Computed values

Compound; Theory; Remark; Transition-state enthalpy at 298 K (relative to the separated reactants, singlet path, step 2 of 2) [kJ/mol]
gas-phase oxidative-addition pathway from RhCl3 + SiH4 to RhH(SiH3)Cl3; PW6B95-D3(BJ)//ωB97X-D3(BJ); "the same calculation in ωB97M-V missed its lab check on activation energies; a ground state's spin is unsure"; -49.7